BaSrAuSi3 (space group Fmmm) was studied in r²SCAN, where its nearest-neighbour Si–Si distance equals 2.39 angstrom, its first-neighbor distance r(Au–Si) equals 2.44 angstrom, its first-neighbor distance r(Ba–Si) equals 3.39 angstrom and its first-neighbor distance r(Sr–Au) equals 3.44 angstrom.